Simulation summary

With DFT-PBEsol, we obtain for rhombohedral LuBiO2 (R-3m) a density of states within about 0.2 eV of the Fermi level of 0.129 states/eV per atom.
Calculations on trigonal Ti2TaV3C4 (P-3m1) with PBEsol+SOC yield a density of states within about 0.2 eV of the Fermi level of 0.539 states/eV per atom, a largest spin moment on one atom of 0.662 μB and a largest orbital moment on one atom, in size of 0.002 μB.
Calculations on tetragonal YTiPt6 (P4/mmm) (shear strain of +1.12% between the [110] and [001] directions) with DFT-HSE06 yield a density of states within about 0.2 eV of the Fermi level of 0.337 states/eV per atom, an energy relative to the unstrained cell of 0.721 meV/atom and a shear stress of 1.295 GPa.
With MS-PBEl, we obtain for orthorhombic Ti5In (Cmmm) a density of states within about 0.2 eV of the Fermi level of 1.314 states/eV per atom.